With r2SCAN, we obtain for P substituting for Mo at the coincidence interface of tetragonal MoSi2(110) with Si-terminated 3C-SiC(111) (site of lowest segregation energy, one solute atom per 0.71 nm², near-coincidence match of 4:9 surface cells, in-plane rotation 0.1°, misfit accommodated by straining SiC -2% and -2.3%) (remark: an idealized interface, with no sites tried inside the SiC) a distance between the phosphorus solute and its closest silicon neighbor of 2.18 Å, an atoms-in-molecules (AIM) charge of the P solute atom of -1.67 e, a Hirshfeld magnetic moment on the P solute atom of 0.00 μB and an atomic volume of the P solute (Voronoi) of 15.2 Å^3.